Compound & Symmetry & Method & Result \\
\hline
AgMn4O8 & I4/m & r2SCAN+U & average volume per atom 10.6 Å3/atom \\
Ca8RuAg2 & Cm & DFT-r2SCAN & average volume per atom 32.6 Å3/atom \\
Ru2GaSn & P4/mmm & DFT-r2SCAN & n(Sn 5s) per atom summed over filled states 1.1; mean energy of the filled tin 5s states measured from the Fermi level -8.72 eV; n(Sn 5p) per atom summed over filled states 2.4; mean energy of the filled tin 5p states measured from the Fermi level -4.42 eV \\
MnO₄U & #74 & DFT-HSE06 & calculated bandgap energy 1.95 eV \\
HgO & #139 & DFT-r2SCAN & average Bader charge of Hg 1.00 e; average Bader charge of O -1.00 e \\
Bi₂GaSc₆ & #189 & DFT-r2SCAN & real relative permittivity (n² − k²) at 633 nm 3.2; imaginary relative permittivity (2nk) at 633 nm 19 \\
PtSe₃Te₄Y₈ & #166 & r2SCAN+rVV10 & mean Bader basin volume V_Bader of Y 16.5 Å3; mean Bader basin volume V_Bader of Pt 37.4 Å3; mean Bader basin volume V_Bader of Te 40.2 Å3; mean Bader basin volume V_Bader of Se 32.8 Å3 \\
Ga₃MgPd₄ & #146 & DFT-r2SCAN & size of the Ga NMR quadrupolar coupling CQ 23.2 MHz; highest-frequency Ga NQR line 11.9 MHz \\